Crystal, Symmetry, Method, Imaginary dielectric function ε2 (interband only) at 0.5 eV, Imaginary dielectric function ε2 (interband only) at 0.75 eV, Imaginary dielectric function ε2 (interband only) at 1 eV, Imaginary dielectric function ε2 (interband only) at 1.25 eV, Imaginary dielectric function ε2 (interband only) at 1.5 eV, Imaginary dielectric function ε2 (interband only) at 2 eV
La₃Pd₄In₂, No. 12, DFT (r2SCAN), 78, 44, 32, 24, 19, 13
LaAg3Ti4O12, Im-3, DFT (r2SCAN), 0.01, 0.00, 0.13, 1.2, 1.9, 5.3
Hf₂IrGa, No. 11, DFT (r2SCAN), 55, 41, 34, 29, 22, 19
BaAl₂Sn₂, No. 129, DFT (r2SCAN), 32, 21, 17, 15, 18, 23
Nb₇Rh, No. 166, DFT (r2SCAN), 105, 72, 61, 43, 35, 28
Ca2Au3In4Si2, Cmmm, DFT (r2SCAN), 64, 34, 26, 20, 18, 16
Nb₁₀Si₃B₃, No. 42, DFT (r2SCAN), 61, 51, 42, 33, 27, 22
HfRu2Zn, P4/mmm, DFT (r2SCAN), 65, 32, 13, 10, 12, 12